DFT results

Task: estimate the harmonic transition-state theory on optB88-vdW//rev-vdW-DF2 result for the fragmentation of adsorbed MoO2Br2 into adsorbed MoOBr2 and one oxygen adatom on the Si-terminated (112) face of tetragonal MoSi2 with silicon predeposited at an areal density of 16.9 atoms/nm² (1.24 nm² cell) (remark: the same calculation in rev-vdW-DF2 missed its lab check on clean surfaces' barriers; the layer has a lower arrangement that the search missed; the barrier may be too high, as the path starts above the reactants' lowest state; the surface itself rearranges; counts from the reactant's rearranged layer; the top may be too high, as its layer is in a higher form than the reactant's; may be too fast, as any rise to the separated fragments isn't counted).
Answer: log10 γ at 300 °C, γ = reaction probability per gas-surface collision 0.0

Task: estimate the r2SCAN on r2SCAN+rVV10 geometries result for an O atom (bonded to C and Al, and to Hf of the surface) of intact adsorbed AlMe2(OiPr) on fluorinated monoclinic HfO2(-111) surface (18.3 F/nm²) (coverage 0.76 per nm²) (remark: the surface is metastable, as it has a lower form; a bond of the surface opens).
Answer: ground-state QTAIM charge of O -1.29 e, Bader charge on core-ionised O, counting the hole's positive charge -0.77 e and screening electrons gained by the adsorbate with the core hole (Bader count, which overstates charge transfer) 0.21

Q: What does r2SCAN+rVV10 give for the reaction Y-O + H2 → Y-H + H-O of one molecule with one Y-O bond in non-crystalline Y2O3 (at one 2.29 Å bond picked for a low transition state, with the attacked Y bonded to 6 O, and the leaving O to 3 Y at angles of 104° and 151° to the bond) (remark: a learned potential made the glass)?
A: The zero-point shift in the energy of the molecular precursor state at the bond (free gas and empty glass as reference) is 0.18 eV.

Q: What does DFT (PBEsol) give for CaO [Fm-3m] (in tension along [110], other stresses relaxed)?
A: The true tensile stress σ at ε = 15% is 19.9 GPa.

Task: estimate the ωB97X-D3(BJ) result for the protonolysis reaction ReF6(g) + H2O2(g) → Re(OOH)F5(g) + HF(g).
Answer: new Re–O bond length in the first product 1.86 Å, Mayer bond order of the first product's new rhenium–oxygen bond 1.30, Re Hirshfeld charge (first product) 0.86 e, r_H–F (new bond in product 2) 0.93 Å and H-F Mayer BO (bond formed, product 2) 0.97

Task: estimate the DD-PBE0 on HSE06 geometries result for N on O's site next to N on O's site in monoclinic ZrO2 [P21/c] (charge +3, spin 1/2, on the O site with 3 Zr at a mean 2.09 Å and the O site with 3 Zr at a mean 2.09 Å, about C1 symmetry, nucleus: Zr with 5 O at 2.01 to 2.13 Å and 2 N at 2.30 to 2.36 Å, 2.3 Å from the atom with the most spin).
Answer: e²qQ/h (⁹¹Zr) 54.8 MHz and spin density integrated over the atom's Voronoi cell 0.079 electrons

Q: What does r2SCAN meta-GGA give for diffusion of the pair of substitutional Cl and a vacancy on Al sites along the Σ5 (310)[001] symmetric tilt grain boundary in CsCl-type NiAl (remark: not checked against measurements; a path might leave an antisite behind; a lower path may exist)?
A: The migration barrier E_m, [1-30] direction is 3.48 eV, the minimum migration barrier over directions, relative to the bulk value is -0.71 eV and the migration barrier in the easiest direction minus the bulk's, plus the segregation energy is -3.09 eV.

Q: What does HISS give for an O vacancy with added F near the interface of monoclinic HfO2(001) on amorphous SiO2 (2.5 Å into the monoclinic HfO2 from interface 1) (remark: one site in one model; shallow levels aren't counted)?
A: The stable charge across the gap of monoclinic HfO2 is 1 e.

Q: What does HSE06 hybrid DFT give for a defect pair of Si-site Hf and Si-site Mg in β-Si3N4 [P6_3/m] (net spin 1 μB at charge -1 and 0 μB at charge -2)?
A: The ΔQ (-1/-2) is 1.46 amu^½ Å and the largest shift in atomic position between the relaxed -1 and -2 charge states is 0.12 Å.

Q: What does r2SCAN meta-GGA give for a Zn atom (bonded to 4 O; 3.36 Å from the defect) at an O vacancy (charge +2; the missing O was bonded to 2 In and 1 Zn; nearest metals In at 2.1 Å, Zn at 2.4 Å, In at 3.0 Å, Zn at 3.0 Å and In at 3.2 Å) in amorphous In-Zn oxide (In:Zn = 2:1) (remark: such values missed their lab check; a learned potential made the glass; includes a lasting rearrangement of the glass)?
A: The ⁶⁷Zn quadrupolar coupling constant C_Q is -30.7 MHz and the asymmetry parameter η of the electric field gradient tensor is 0.12.

Task: estimate the r2SCAN on r2SCAN+rVV10 geometries result for an F atom (in F5W; bonded to W) of the adsorbed product of the step WF6 → WF5* + F* on clean TiN(100) slab (coverage 0.86 per nm²) (remark: the program warned about the relaxation's electronic state; the product may have lower forms).
Answer: ground-state QTAIM charge of F -0.64 e, Bader charge on core-ionised F, counting the hole's positive charge 0.02 e and screening electrons gained by the adsorbate with the core hole (Bader count, which overstates charge transfer) 0.85

Task: estimate the HSE06 hybrid DFT result for an N vacancy near the interface of SiO2 on Si3N4 (model 2) (2.2 Å into the amorphous Si3N4 from interface 2, at a site bonded to 3 Si) (remark: one site in one model).
Answer: net magnetic moment (spin only) in charge state -2 1 Bohr magnetons, shortest Si–Si internuclear distance across the vacancy with defect charge q = -2 3.44 Å and maximum Hirshfeld spin moment on a single atom (Si), charge state -2 0.46 Bohr magnetons

Task: estimate the r2SCAN+rVV10 result for the reaction O-H* + WF6 → O-WF5* + HF (first ligand exchange) on hydroxylated (010) surface of β-Ga2O3 with terminal and bridging OH densities of 5.8 and 5.8 nm⁻², respectively (1.37 nm² cell) (remark: this method missed its lab check on barriers; a higher saddle may lie on the way; a lower path may exist; a more strongly bound state lies off this path).
Answer: activation barrier relative to the adsorbed state 0.61 eV

Q: What does r2SCAN meta-GGA give for a Ga atom (bonded to 5 O at 1.85 to 2.30 Å) in In-Ga-Zn oxide (amorphous, 1:2:1 metal atomic ratio) (defect-free, quenched sample 8) (remark: such values missed their lab check; a learned potential made the glass)?
A: The ⁷¹Ga NMR quadrupolar coupling parameter C_Q is 21.4 MHz and the asymmetry parameter η of the electric field gradient tensor is 0.79.

Q: What does HSE06 hybrid DFT give for an adatom of H on free-standing monolayer WSe2 (2H) under 2% biaxial compression (remark: the same atoms are lower as another defect; not checked against measurements)?
A: The binding energy of the free neutral atom to the sheet (positive if bound) is 0.21 eV.

Task: estimate the B2GP-PLYP-D3(BJ)//ωB97X-D3(BJ) result for the gas-phase dissociation P(NEt2)2(OH) → P(NEt2)(OH) + NEt2 (remark: not checked against measurements).
Answer: bond cleavage energy at 0 K 3.00 eV

Q: What does rev-vdW-DF2 give for the transition state for diffusion of O into the Al/Co-terminated CoAl(110) surface (the most weakly bound atom of an adsorbed layer of 4.4 O atoms/nm² (3 per cell), with the others left on the surface, between its most stable site on the surface and that up to 2.15 Å deep) (remark: the saddle leads to a state with another adatom moved)?
A: The lower of the two O vibrational frequencies perpendicular to the path (host atoms fixed) is 479 cm^-1 and the ν_⊥(O) (higher of two modes perpendicular to the path, fixed host) is 566 cm^-1.

Q: What does PBEsol on rescaled r2SCAN geometries give for a freestanding 1.1-nm-thick (100)-oriented thin film of CuAl2 [I4/mcm] (11 atomic layers, both faces Al-terminated and cut 1.09 Å above the next Al layer, with 3.5 O atoms/nm² adsorbed in an ordered layer on the top face) (remark: partly reconstructed from the ideal cut)?
A: The electronic density of states D(E_F) per atom of the conducting material is 0.288 states/(eV atom).

Task: estimate the r2SCAN+rVV10 on rescaled r2SCAN geometries result for N at an interstitial site in W2C [P-31m] (N takes a site of C and pushes that atom out, under 1 bar each of NH3 and H2, if no compound forms) (remark: not checked against measurements; the lowest interstitial has a host atom off its site, which may take a high barrier to reach; in the undisturbed crystal it would dissolve less, bind to vacancies more strongly and perhaps move faster).
Answer: log₁₀ c_eq (dissolved N atoms per host atom, T = 100 °C) -18.6, log₁₀ c_eq (dissolved N atoms per host atom, T = 400 °C) -9.7 and log₁₀ c_eq (dissolved N atoms per host atom, T = 800 °C) -5.4

Task: estimate the r2SCAN+rVV10 result for Ca and Ti co-doped wurtzite AlN (8.33% and 8.33% of cation sites, respectively) ((0001) film at +2% biaxial strain, one quasi-random Al40Ca4Ti4N48 cell, lowest unconstrained path found for polarization reversal in 48 formula units).
Answer: transition-state cell volume normalised by the number of cation sites 22.66 Å^3, c/a ratio in the transition-state geometry 1.534 and theoretical band-gap energy (at the transition state) 2.02 eV

Q: What does transition-state theory on HSE06-D3(BJ)//r2SCAN+rVV10 give for the reaction O-H* + ZnEt2 → O-ZnEt* + C2H6 (first ligand exchange) on hydroxylated rutile SnO2(110) at terminal and bridging OH coverages of 4.7 and 4.7 per nm² (1.29 nm² cell) (remark: r2SCAN+rVV10 missed its lab check on barriers; charge probably enters the slab's conduction band, so it's sensitive to the k-mesh and method; its electronic state is in doubt; sensitive to the slab's thickness; the path was followed in a higher electronic state; the surface has already gained unpaired spins)?
A: The log10[k(100 °C)/s⁻¹], starting from the adsorbed state is 9.0, the log10[k(200 °C)/s⁻¹], starting from the adsorbed state is 9.7, the log10[k(300 °C)/s⁻¹], starting from the adsorbed state is 10.2 and the log10[k(400 °C)/s⁻¹], starting from the adsorbed state is 10.5.

Task: estimate the ωB97M-V//ωB97X-D3(BJ) result for the gas-phase oxidative addition Ir(EtCp) + Cl2 → Ir(EtCp)Cl2 (remark: this method missed its lab check on transition metals' reaction enthalpies; strong spin-orbit coupling is left out).
Answer: reaction enthalpy ΔH_r (298 K) -584.9 kJ/mol, reaction free energy ΔG at 100 °C and 1 bar -519.7 kJ/mol, reaction free energy ΔG at 200 °C and 1 bar -501.7 kJ/mol, reaction free energy ΔG at 300 °C and 1 bar -483.7 kJ/mol and reaction free energy ΔG at 400 °C and 1 bar -465.7 kJ/mol

Task: estimate the RPBE//rev-vdW-DF2 result for HCOOH adsorbed on Ru(0001) precovered with 1.3 dmbd per nm² (1.59 nm² cell, dmbd: 2,3-dimethylbutadiene) (remark: the same calculation in rev-vdW-DF2 missed its lab check on clean surfaces; the clean surface's cell may differ in width).
Answer: ΔE_ads relative to the clean surface (positive = weaker adsorption) 0.05 eV

Task: estimate the harmonic transition-state theory on optB88-vdW//rev-vdW-DF2 result for the elementary step Ir(1,5-cyclooctadiene)(cyclopentadienyl)* → Ir(cyclo[CH2CH2CHCHCH2CHCHCH])(cyclopentadienyl)* + H* over Ir(100) (cod: 1,5-cyclooctadiene) (remark: the same calculation in rev-vdW-DF2 missed its lab check on barriers; an adsorbate's ring lies on the surface, and has nearly left its metal).
Answer: log10 of the reverse rate coefficient in s⁻¹ per surface site at 300 °C, for unit coverages of the reacting species -19.8